DFT results

formula & space group & theory & atomic volume [Å³/atom] \\
\hline
Cs$_{2}$NiP$_{2}$ & Cmcm, no. 63 & DFT (r2SCAN) & 30.1 \\
Cs$_{2}$MgI$_{4}$ & Fd$\bar{3}$m, no. 227 & DFT (r2SCAN) & 54.2 \\